First-principles data

With DFT-PBEsol, we obtain for orthorhombic HfSi3V2 (Cmmm, orthorhombic) (constrained to the HfTi2Si3 lattice) an electronic DOS in a window of about ±0.2 eV centered on the Fermi energy of 0.791 states/eV per atom. With DFT-PBEsol, we obtain for alpha-ZrSi (Pnma) an electronic DOS in a window of about ±0.2 eV centered on the Fermi energy of 0.266 states/eV per atom.